First-principles data

crystal & space group & system & measured & method & remark & result \\
\hline
ScBN2 & P-6m2 & - & - & r2SCAN+rVV10 & - & density of states within about 0.4 eV of the Fermi level 0.278 states/eV per atom \\
Au2Zn2F7 & C2/m & - & - & TM & doubtful: the average over energy may be far from the value at the Fermi level itself, and can even change the other way & density of states within about 0.4 eV of the Fermi level 0.256 states/eV per atom \\
Pb3Si4C5 & P3m1 & - & - & r2SCAN & - & density of states within about 0.4 eV of the Fermi level 0.254 states/eV per atom \\
C42H24N16Se2 & P-1 & - & - & optB86b-vdW & - & density of states within about 0.4 eV of the Fermi level 0.070 states/eV per atom \\
W4Ta3ReSn4 & Amm2 & constrained to the W4ReMo3Sn4 lattice & - & SG4 & - & density of states within about 0.4 eV of the Fermi level 0.548 states/eV per atom \\
TaNbSe & P4mm & P4mm ordered phase, 27% dissimilar pairs & - & HSE06+D3(BJ) & - & density of states within about 0.4 eV of the Fermi level 0.472 states/eV per atom \\
GaBNSb & P3m1 & - & - & r2SCAN & - & density of states within about 0.4 eV of the Fermi level 0.137 states/eV per atom \\
Fe7Co5PtNi & P4mm & - & - & PBEsol+SOC & - & density of states within about 0.4 eV of the Fermi level 0.997 states/eV per atom; largest spin moment on one atom 2.851 μB; largest orbital moment on one atom, in size 0.072 μB \\
MnCuCo4Sn2 & P4/mmm & biaxially strained by +0.75% in the (001) plane & - & HSE06 & doubtful: it relaxed to a cell whose proportions differ from the given one's by over 8% & density of states within about 0.4 eV of the Fermi level 0.310 states/eV per atom; spin polarisation near the Fermi level -27.74 %; largest spin moment on one atom 4.068 μB; energy relative to the unstrained cell 0.218 meV/atom; mean in-plane stress, positive in tension 0.804 GPa \\
Fe3Pt12Al & P4/mmm & biaxially strained by +0.75% in the (001) plane & - & PBEsol & - & density of states within about 0.4 eV of the Fermi level 0.853 states/eV per atom; spin polarisation near the Fermi level -4.64 %; largest spin moment on one atom 3.334 μB; energy relative to the unstrained cell 1.597 meV/atom; mean in-plane stress, positive in tension 2.226 GPa \\
brownmillerite Sr2Fe2O5 & Pbcm & - & Sr2Fe2O5 (Pnma): ordered moment = 4.5 μB (for Fe, 77 K) & r2SCAN & - & density of states within about 0.4 eV of the Fermi level 0.173 states/eV per atom; spin polarisation near the Fermi level -62.87 %; largest spin moment on one atom 3.806 μB \\
Y4SnPTe2 & Imma & C2/m ordered phase, 62% dissimilar pairs & - & HSE06 & - & density of states within about 0.4 eV of the Fermi level 0.233 states/eV per atom \\
MoSn4 & I-42m & - & - & optPBE-vdW & - & density of states within about 0.4 eV of the Fermi level 0.589 states/eV per atom \\
Ag2CrO2 & P-3m1 & 120° spiral magnetic order & - & LDA & - & density of states within about 0.4 eV of the Fermi level 0.503 states/eV per atom; largest spin moment on one atom 2.026 μB \\
Nb5Si3 & I4/mcm & under uniaxial strain of +3% in the [100] direction & - & HISS & - & density of states within about 0.4 eV of the Fermi level 0.318 states/eV per atom \\
VWO4 & Pmn21 & - & - & r2SCAN & - & density of states within about 0.4 eV of the Fermi level 0.363 states/eV per atom; spin polarisation near the Fermi level 43.72 %; largest spin moment on one atom 1.464 μB \\